DFT results

With HSE06, we obtain for Rb₃InSi₅O₁₂(OH)₂ [Cc, no. 9] a calculated least direct gap of 6.06 eV and a calculated band gap with spin-orbit coupling of 6.06 eV.